amorphous MoO3 surface bearing 4.1 OH groups per square nanometer, a model of the native oxide on Mo metal, bis(ethylcyclopentadienyl)ruthenium adsorbed on a full inhibitor layer of acetic acid (bound by AcOH + OH* → C2H3O2* + H2O; 4.1 per nm²), less one molecule per cell,, surface cell area 1.46 nm² / r2SCAN+rVV10 (remark: a structure isn't fully relaxed; one patch of a glass that a learned potential made; the reference layer relaxed to a lower form) / height of the precursor's Ru above the undisturbed layer's top heavy atom 1.5 Å
bare TiSi2(001) in the C54 phase, tricarbonyl(trimethylenemethane)ruthenium adsorbed on a full inhibitor layer of bis(dimethylamino)dimethylsilane (bound by SiMe2(NMe2)2 → SiC4H12N* + C2H6N*; 1.3 per nm²), less one molecule per cell,, surface cell area 1.57 nm² / r2SCAN+rVV10 (remark: the adsorbed molecule has taken so much charge that it has all but reacted; the slab has a lower form) / height of the precursor's Ru above the undisturbed layer's top heavy atom -0.9 Å / net Bader charge of the adsorbed molecule -3.66 e